formula & space group & system & functional & remark & result \\
\hline
ReO3 & P6_322, no. 182 & - & RPBE & - & density of electronic states g(E) within roughly 0.2 eV on either side of the Fermi level 0.237 states/eV per atom \\
HfTa2W2C5 & Imm2, no. 44 & +2.4% uniaxial deformation along [010], cell otherwise fixed & DFT (r2SCAN) & - & density of electronic states g(E) within roughly 0.2 eV on either side of the Fermi level 0.399 states/eV per atom; strain energy 11.71 meV per atom; axial stress under uniaxial loading (tensile positive) 13.92 GPa \\
VZn2Ge & P4/mmm, no. 123 & - & DFT (PBEsol) & - & density of electronic states g(E) within roughly 0.2 eV on either side of the Fermi level 0.841 states/eV per atom; average electron speed at the Fermi level 2.906 10⁵ m/s; spin polarization near EF 46.96 %; largest atomic spin magnetic moment 0.580 μB \\
hcp Rh & P6_3/mmc, no. 194 & - & DFT (PBE) & - & density of electronic states g(E) within roughly 0.2 eV on either side of the Fermi level 1.744 states/eV per atom \\
cubic TiH2 & - & (110) biaxial strain, ε∥ = -2.25%, ε⊥ = 0 & DFT (PBEsol) & - & density of electronic states g(E) within roughly 0.2 eV on either side of the Fermi level 0.528 states/eV per atom; average electron speed at the Fermi level 1.999 10⁵ m/s; strain energy 6.728 meV per atom; average in-plane stress (σxx + σyy)/2 (tensile > 0) -7.709 GPa \\
BiNbSe4 & P-6m2 & -2.4% biaxial strain in the (0001) plane & DFT-LDA & - & density of electronic states g(E) within roughly 0.2 eV on either side of the Fermi level 0.843 states/eV per atom \\
Mn2FePt3 & Pmmm, no. 47 & cell parameters taken from Mn2FeNi3 & DFT (PBEsol) & doubtful & density of electronic states g(E) within roughly 0.2 eV on either side of the Fermi level 1.168 states/eV per atom \\
La2ScTiO6 & P4/mmm, no. 123 & - & DFT (PBEsol) & - & density of electronic states g(E) within roughly 0.2 eV on either side of the Fermi level 0.371 states/eV per atom \\
AgNiPCl & R3m, no. 160 & cell parameters taken from AgNiPBr & WC & doubtful: the average over energy may be far from the value at the Fermi level itself, and can even change the other way & density of electronic states g(E) within roughly 0.2 eV on either side of the Fermi level 0.635 states/eV per atom \\
ZrSi3C2Ge2 & R3m & - & DFT (PBE) & - & density of electronic states g(E) within roughly 0.2 eV on either side of the Fermi level 0.372 states/eV per atom \\
CoPt2NiGe4 & Pm, no. 6 & -1.6% [100] uniaxial strain & DFT (r2SCAN) & - & density of electronic states g(E) within roughly 0.2 eV on either side of the Fermi level 0.380 states/eV per atom; strain energy 2.003 meV per atom; axial stress under uniaxial loading (tensile positive) -2.345 GPa \\
Ge2S2TeSe & - & sheet, -0.8% biaxial strain in its plane & DFT (PBE) & - & density of electronic states g(E) within roughly 0.2 eV on either side of the Fermi level 0.326 states/eV per atom; strain energy 1.467 meV per atom; avg. in-plane σ2D (tension > 0) -0.777 N/m \\